Simulation summary

Within ωB97M-V//ωB97X-D3(BJ), gaseous Mo(C6H6)2⁺ (cation of: bis(benzene)molybdenum) is found to have a spin multiplicity of the lowest electronic state of 2.

Within ωB97M-V//PBE0-D3(BJ), gaseous Cu(iPr-fmd)2 (iPr-fmd: N,N'-diisopropylformamidinato) is found to have a ground-state spin multiplicity, M = 2S + 1 of 2.

gaseous VO(OiPr)2⁻ (anion of: diisopropoxooxovanadium) was studied in ωB97M-V//ωB97X-D3(BJ), where its spin multiplicity of the lowest electronic state equals 3.

gaseous Mo(EtCp)(CO) (name: carbonyl(ethylcyclopentadienyl)molybdenum) was studied in ωB97M-V//ωB97X-D3(BJ), where its spin multiplicity of the lowest electronic state equals 2.

gaseous InMe(acac)⁺ (cation of: (acetylacetonato)(methyl)indium) was studied in ωB97M-V//ωB97X-D3(BJ), where its spin multiplicity of the lowest electronic state equals 1.

Within ωB97M-V//ωB97X-D3(BJ), gaseous IrI3⁺ (cation of: iridium triiodide) (remark: a ground state's spin is unsure) is found to have a spin multiplicity of the lowest electronic state of 4.

gaseous Si(nPr) (name: propylsilicon) was studied in ωB97M-V//ωB97X-D3(BJ), where its spin multiplicity of the lowest electronic state equals 2.

gaseous Al(CF3) (name: (trifluoromethyl)aluminium) was studied in ωB97M-V//ωB97X-D3(BJ), where its spin multiplicity of the lowest electronic state equals 1.

gaseous NHiPr⁺ (rearranged, cation of: isopropylaminyl radical) was studied in ωB97M-V//ωB97X-D3(BJ), where its spin multiplicity of the lowest electronic state equals 1.

gaseous Mo(NtBu)F2⁺ (cation of: (tert-butylimido)difluoromolybdenum) was studied in ωB97M-V//ωB97X-D3(BJ), where its spin multiplicity of the lowest electronic state equals 2.

Within ωB97M-V//ωB97X-D3(BJ), gaseous MnBr2⁺ (cation of: manganese dibromide) (remark: spin-contaminated) is found to have a spin multiplicity of the lowest electronic state of 5.

Within ωB97M-V//ωB97X-D3(BJ), gaseous OCH3⁺ (rearranged, cation of: methoxy radical) is found to have a spin multiplicity of the lowest electronic state of 1.

Within ωB97M-V//ωB97X-D3(BJ), gaseous YCp2⁻ (anion of: bis(cyclopentadienyl)yttrium) (remark: spin-contaminated) is found to have a spin multiplicity of the lowest electronic state of 1.

Within ωB97M-V//PBE0-D3(BJ), gaseous Rh(MeCp)(cod) (cod: 1,5-cyclooctadiene) is found to have a ground-state spin multiplicity, M = 2S + 1 of 1.

gaseous Ru(CO)4(PF3) was studied in ωB97M-V//PBE0-D3(BJ), where its ground-state spin multiplicity, M = 2S + 1 equals 1.

gaseous Ru(chd)(CO) (name: carbonyl(1,3-cyclohexadiene)ruthenium) was studied in ωB97M-V//ωB97X-D3(BJ), where its spin multiplicity of the lowest electronic state equals 1.